crystal, symmetry, functional, result
Pb3ZnCa5, #193, r2SCAN, average net Bader charge per Ca atom 1.33 e; average net Bader charge per Zn atom -0.85 e; average net Bader charge per Pb atom -1.93 e
C11H18N2O2, P-1, r2SCAN+rVV10, average net Bader charge per C atom 0.34 e; average net Bader charge per H atom 0.07 e; average net Bader charge per O atom -1.25 e; average net Bader charge per N atom -1.32 e